[r2SCAN meta-GGA] O-deficient orthorhombic Pca2_1 ZrO2 with uncompensated vacancies on 3.12% of the O sites, Zr32O62 cell at its equilibrium lattice parameters (remark: not checked against measurements): average clamped static dielectric constant = 25.8, mean optical dielectric constant = 5.49, static dielectric constant along the long a axis at fixed strain = 22.3, κ along b (static, fixed strain) = 27.6, static dielectric tensor component ε33 at fixed strain, with 3 along the polar axis c = 27.3
[r2SCAN meta-GGA] Ga-Zn-O in the amorphous phase (Ga:Zn at. ratio 1:1), O atom (bonded to 2 Ga and 1 Zn at 1.86 to 1.96 Å), pristine, quenched model 2 (remark: such values missed their lab check; a learned potential made the glass): electric quadrupole coupling constant C_Q of the O-17 nucleus = 4.87 MHz, EFG asymmetry parameter η = 0.71
[HSE06 hybrid DFT] O vacancy near the o-Hf0.5Zr0.5O2(100)/a-SiO2 interface, within a-SiO2, 5.7 Å beyond interface 1, first shell of 2 Si (remark: one site in one model): total spin moment in charge state +1 = 1 μB, shortest Si···Si separation across the vacancy, charge state +1 = 4.82 Å, Hirshfeld spin population of the most spin-polarized atom, Si, charge state +1 = 0.67 μB
[rev-vdW-DF2] reaction Pt(acac)2* + H* → Pt(acac)* + Hacac* on Si-terminated PtSi(011) (axes b < a < c), Hacac: acetylacetone (enol), acac: acetylacetonate (remark: a much lower path may exist; DFT didn't follow the whole path): stretched Pt-O bond length in the TS geometry (bond breaking) = 2.03 Å, TS O···H distance (bond formation) = 2.60 Å, imaginary frequency of the transition state (magnitude, rigid slab) = 132 1/cm, net Bader charge of the adsorbate at the transition state = -0.44 e, ZPE(TS) − ZPE(reactant state) = -0.06 eV
[transition-state theory on optB88-vdW//r²SCAN+rVV10] bare Ru(0001), reaction [C5H14NSi]* + HfCp(OMe)3 → OMe* + [C5H14NSi]Hf(C5H5)(OMe)2* (HfCp(OMe)3 = (cyclopentadienyl)trimethoxohafnium) at a full inhibitor layer of (dimethylamino)trimethylsilane (bound by SiMe3(NMe2) → SiC5H14N* + ½ H2; 1.9 per nm²), 1.57 nm² cell, gas at 10 Pa (remark: not checked against measurements; an unconfirmed saddle; with estimated vibrations): log10 of the rate constant from the adsorbed state in s⁻¹ at 250 °C = -10.6
[r²SCAN+rVV10] polar o-phase (Pca21) ZrO2 (011) film with 12 layers of metal ions and vacuum on both sides, bulk P ∥ c, clean slab, +/− faces set by P as cut (remark: not checked against measurements): E(parent bulk) − E(monoclinic P21/c bulk) = 34.8 meV per cation
[DD-PBE0] interstitial Cl in amorphous In-Zn oxide (In:Zn = 2:1), at a site where it rests at charge -1 as a chloride ion, with Cl bonded to Zn at 2.41 Å, Zn at 2.56 Å, In at 2.70 Å, In at 2.72 Å, In at 2.97 Å, Fermi level at the conduction band minimum, against ½Cl2 (remark: a learned potential made the glass; not checked against measurements; one site in one model): formation energy at charge -1 = -0.43 eV
[HSE06 hybrid DFT] an O vacancy with added H near the interface of amorphous Al2O3 on amorphous InGa3Zn2O8, 0.3 Å into the amorphous InGa3Zn2O8 from interface 1 (remark: one site in one model; includes a wider rearrangement of the stack; a lower structure may be missing; the passivant doesn't stay bonded at the defect; its depth differs with its charge; not checked against measurements): ΔE_pass relative to H2 molecules, EF at mid-gap of a-InGa3Zn2O8 (negative = exothermic) = -1.64 eV
[r²SCAN ΔSCF on r²SCAN+rVV10 geometries] silicon (111) surface with one OH bonded to every outermost atom, surface O atom (bonded to Si, and to Si of the adsorbate; level with the adsorbate-free surface's top heavy atom) beside the adsorbed product of the step O-H* + SiMe3(NMe2) → O-SiMe3* + HNMe2, adsorption density 0.87 nm⁻² (remark: its lab check passed, but had no case like this; an idealized termination; the product may have lower forms): O 1s BE (vs. E_vac of the adsorbate-free surface, one-point calibration to experiment) = 535.62 eV
[PBE0-D3(BJ)/SMD//B3LYP-D4] aqueous cleavage of the Si-N bond of Si(NH2)3-N(SiH3)2 (a cluster model of silicon nitride) by water (helped by NH4⁺), 3 added explicit waters, c(etchant) = 1 mol/L, along the associative path (remark: this method missed its lab check): Gibbs energy of the seventh transition state relative to the separated reactants (Si-N breaks, 25 °C) = 22.3 kJ/mol, Gibbs free energy of the product complex relative to the separated reactants at 25 °C = -61.9 kJ/mol
[r²SCAN+rVV10] Ge(100)-(2×1), with one OH and one H on each dimer, and every OH on the same side of the row, C atom (in C9H24HfN3; bonded to 3 H and N; one of 3 alike) of the adsorbed product of the step O-H* + Hf(NEtMe)4 → O-Hf(NEtMe)3* + HNEtMe, coverage 0.78 per nm² (remark: the product may have lower forms): C-H bond length (min) = 1.09 Å, max. C-H bond distance = 1.10 Å, interatomic distance between bonded C and N atoms = 1.45 Å, height h above the top non-H atom of the adsorbate-free slab = 4.4 Å
[transition-state theory on rev-vdW-DF2//r²SCAN+rVV10 (no better than guessing on published processes)] H-passivated Ge(100)-2×1 surface (one H per dimer atom) relative to amorphous Al2O3 with 7.2 OH groups per nm², initial uptake of SiH2Cl2 with no inhibitor, P_prec = 10 Pa (remark: this method missed its lab check on sticking probabilities; first steps on ideal surfaces, not a film's selectivity; one patch of a glass that a learned potential made; the limits are for a further step that takes 1 s or no time; the slab has a lower form; this approach missed its lab check on selectivity; uptake on Al2O3 may be too high): lower bound on log10 of the ratio of the uptake rate on H-terminated Ge to that on Al2O3 at 400 °C = -12.8, lower bound on log10 of the ratio of the uptake rate on H-terminated Ge to that on Al2O3 at 500 °C = -11.0, lower bound on log10 of the ratio of the uptake rate on H-terminated Ge to that on Al2O3 at 600 °C = -9.6, upper bound on log10 of the ratio of the uptake rate on H-terminated Ge to that on Al2O3 at 400 °C = -10.4, upper bound on log10 of the ratio of the uptake rate on H-terminated Ge to that on Al2O3 at 500 °C = -9.0, upper bound on log10 of the ratio of the uptake rate on H-terminated Ge to that on Al2O3 at 600 °C = -7.8
[RPBE-D3//r²SCAN+rVV10] SiMe3(NHSiMe3) adsorbed on bare monoclinic WO3(001), coverage 0.92 per nm², intact (remark: not checked against measurements; the gap nearly closes, so it's sensitive to the cell and method; at best metastable, as a reacted form is lower in r2SCAN+rVV10): binding energy to the surface (negative if bound) = -1.02 eV
[B2GP-PLYP-D3(BJ)//ωB97X-D3(BJ)] electron-attachment-induced dissociation of gaseous SnCl4·THF into SnCl3·THF and a free Cl⁻ ion, thf: tetrahydrofuran (remark: not checked against measurements): reaction threshold energy from thermochemistry at 0 K = -0.12 eV
[ωB97M(2)//PBE0-D3(BJ)] gas-phase reaction AlH(CH3)Br → Al(CH3) + HBr (remark: the same calculation in ωB97M-V missed its lab check): ΔH_rxn at 298 K = 270.0 kJ/mol
[r²SCAN on r²SCAN+rVV10 geometries] hydroxylated α-cristobalite SiO2(101) (single silanols, 4.9 OH/nm²), Ti atom (bonded to 4 F, and to 2 O of the surface) of intact adsorbed TiF4, adsorption density 0.61 nm⁻² (remark: less sure, as electrons probably drifted into a level that the hole pulls down): Bader charge on core-ionised Ti, counting the hole's positive charge = 2.29 e, gain in QTAIM electron population of the adsorbate due to the core hole (exaggerates the charge transfer) = 0.37
[r2SCAN meta-GGA] Ag on Ti's site in amorphous Ti42C17N41, mean over sites (remark: not checked against measurements; a learned potential made the glass): formation energy of the substitutional atom, bulk Ag and Ti references = 4.86 eV
[r²SCAN-D4//PBE0-D3(BJ)] gas-phase reaction V(OSiMe3)4 → V(OSiMe3)3 + OSiMe3 (remark: not checked against measurements): bond dissociation enthalpy, ΔH_298 = 418.3 kJ/mol
[transition-state theory on ωB97M-V//r²SCAN+rVV10] a-Si3N4 with 4.3 NH2/nm² and 4.3 NH/nm², bis(ethylcyclopentadienyl)ruthenium adsorbed on a full inhibitor layer of dichlorodimethylsilane (bound by SiMe2Cl2 + H* → SiC2H6Cl* + HCl; 2.6 per nm²), less one molecule per cell,, 1.16 nm² slab cell, gas phase at 10 Pa (remark: not checked against measurements; one patch of a glass that a learned potential made; the slab has a lower form; with estimated vibrations): log10 of the equilibrium fractional coverage by the intact molecule at 250 °C, ignoring reactions = -4.8
[PBE0-D3(BJ)//ωB97X-D3(BJ)] gaseous HfF4(OH2), name: aquatetrafluorohafnium (remark: not checked against measurements; DFT may falsely share the charge between the ion's pieces): adiabatic ionization energy (AIE) with the cation as a loose complex of fragments = 11.74 eV
[HSE06 (partly with r²SCAN force constants) + T-matrix and Boltzmann transport] magnesium monoxide (MgO) (Fm-3m, #225), B on the Mg site (BMg), defect charge +1, B in a relaxed off-site position, scattering by free carriers excluded, 1e20 defects per cm³ (remark: the same calculation in r2SCAN missed its lab check on dopants that give free carriers; the defect's scattering is probably a little low): decrease in the lattice contribution to the thermal conductivity at 300 K = 25 %, thermal resistivity increment ΔW (300 K) = 6.1 m K/kW
[harmonic transition-state theory on RPBE//rev-vdW-DF2] reaction MoH(Cp)* → MoH* + (Cp)* on Mo(110): decadic logarithm of the forward rate coefficient in s⁻¹ at 200 °C = 9.1, decadic logarithm of the forward rate coefficient in s⁻¹ at 300 °C = 9.8, decadic logarithm of the forward rate coefficient in s⁻¹ at 400 °C = 10.3, 300 °C reverse rate constant per site at unit coverages, log10(k/s⁻¹) = 10.9
[ωB97M-V//ωB97X-D3(BJ)] gas-phase dissociative electron attachment e⁻ + SiH3(Me-amd) → SiH3 + Me-amd⁻, Me-amd: N,N'-dimethylacetamidinato (remark: not checked against measurements): reaction threshold energy from thermochemistry at 0 K = 2.27 eV
[HSE06 on r²SCAN+rVV10 geometries] a free-standing (010) film of 6 cation layers cut from polar orthorhombic (Pca21) HfO2, polar axis c, 2×1 cell, bare (remark: not checked against measurements; the k-mesh can miss a band edge): electron affinity Eea of the termination with the higher vacuum energy, using the bulk conduction band edge = 3.20 eV, EA (bulk band edge, lower-vacuum-level surface) = 3.17 eV
[ωB97X-D3(BJ)] transition state of the gas-phase reaction Ru(cyclo[CHCHCHCHN])(EtCp) + Si(NH2)4 → Ru(NHSi(NH2)3)(EtCp) + cyclo[CHCHCHCHNH], singlet path; second reactant: a molecular model of an amino group; surface modeled: silicon nitride (remark: another of the model's groups binds in the highest saddle, which may lie too low): imag. freq. (abs. value) = 994 1/cm, length of the additional Ru-N bond between the two reactants = 2.19 Å, MBO(Ru–N) for the additional bond between reactants 1 and 2 = 0.41, Hirshfeld charge of the first reactant fragment = -0.03 e
[transition-state theory on HSE06-D3(BJ)//r²SCAN+rVV10] amorphous Si2N2O functionalized with NH2 at 1.7/nm², OH at 3.4/nm² and NH at 3.4/nm², MoCl5 adsorbed on a full inhibitor layer of (dimethylamino)trimethylsilane (bound by SiMe3(NMe2) + H* → SiC3H9* + C2H7N; 2.5 per nm²), less one molecule per cell,, 1.18 nm² slab cell, gas phase at 10 Pa (remark: not checked against measurements; its electronic state is in doubt; one patch of a glass that a learned potential made; the slab has a lower form; with estimated vibrations): log10 of the equilibrium fractional coverage by the intact molecule at 400 °C, ignoring reactions = -8.0
[r2SCAN meta-GGA] Mg at the coincidence interface between Ru(0001) and β-Si3N4(0001), substituting for Ru on the interface plane, one solute atom per 1.58 nm², matched at 25:3 surface cells, rotated by 30°, Si3N4 strained by 2.6% and 2.6% (remark: not checked against measurements; an idealized interface, with no sites tried inside the Si3N4): dopant or impurity segregation energy, bulk Ru substitutional site as zero (negative if trapped) = -1.97 eV
[LAK on r²SCAN geometries] a-In–Ga–Zn–O with cation ratio In:Ga:Zn = 1:3:6, In atom (neighbours O at 2.04, 2.06, 2.07 and 2.10 Å; H at 2.30 Å; nearest metal Zn at 3.21 Å; 2.3 Å from the defect) at interstitial H (charge 0; as H on metal; nearest metals Zn at 1.7 Å, In at 2.3 Å, Zn at 2.5 Å, Ga at 2.6 Å and Ga at 3.2 Å) (remark: a learned potential made the glass; the structure isn't a minimum in HSE06; this form is never the stable one in HSE06): Ns↑ − Ns↓ in the atom's PAW sphere = -0.007 electrons, np↑ − np↓ within the atomic PAW sphere = -0.009 electrons, l = 2 spin population in the atom's PAW augmentation sphere = 0.002 electrons
[transition-state theory on r²SCAN+rVV10] pristine (100) surface of TiN, reaction [C4H4N]* + Ru(tmm)(CO)3 → [C4H4N]Ru(tmm)(CO)2* + CO (Ru(tmm)(CO)3 = tricarbonyl(trimethylenemethane)ruthenium) at a full inhibitor layer of pyrrole (bound by pyrrole → C4H4N* + ½ H2; 3.9 per nm²), less one molecule per cell,, 1.78 nm² slab cell, gas phase at 10 Pa (remark: not checked against measurements; an unconfirmed saddle; with estimated vibrations): log10 of the net turnover frequency in s⁻¹ at 150 °C, neglecting competing reactions = -7.4, log10 of the net turnover frequency in s⁻¹ at 250 °C, neglecting competing reactions = -5.5, log10 of the net turnover frequency in s⁻¹ at 350 °C, neglecting competing reactions = -4.7
[r2SCAN meta-GGA] a-In–Ga–Zn–O with cation ratio In:Ga:Zn = 1:1:2, O atom (bonded to 2 In and 2 Zn; 2.66 Å from the defect) at an O vacancy holding two H (charge +2; as one H on metal and a hydroxyl; the missing O was bonded to 3 In and 1 Zn; nearest metals Zn at 1.9 Å, In at 2.0 Å, In at 2.3 Å, In at 2.9 Å and Zn at 3.7 Å) (remark: such values missed their lab check; a learned potential made the glass): electric quadrupole coupling constant C_Q of the O-17 nucleus = -3.36 MHz, EFG asymmetry parameter η = 0.65
[r²SCAN+rVV10] free-standing θ-Al2O3(100) slab (C2/m) with 6 cation layers, Miller indices referred to a 11.8 × 2.9 × 5.6 Å cell, 2×1 surface cell, 2 HF adsorbed per 33 Å² cell on each surface (remark: not checked against measurements; sensitive to the arrangement of H): vacuum-level difference ΔE_vac between the two sides (absolute value) = 0.00 eV, ionisation energy minus that of the adsorbate-free film (taken from the bulk valence band edge, mean of both sides) = 0.07 eV
[r2SCAN meta-GGA] pentamolybdenum trisilicide (Mo5Si3) (I4/mcm, #140), Mo_Si-V_Si pair (remark: this method missed its lab check on diffusion in compounds; a lower path may exist): migration barrier in the basal plane = 4.17 eV, Ea for diffusion in the a–b plane, formation energy included, stoichiometric material at 300 °C = 6.76 eV, activation energy for basal migration, measured from the lowest-lying metastable configuration on the path = 3.55 eV